Simulation summary

HSE run on MgCoCuO3 in Pmn21 (remark: doubtful: it includes the strain energy of another functional's geometry) finished: energy relative to the composition-weighted average of MgCu2O3 and MgCo2O3 in their Pmmn forms = -59.53 meV per atom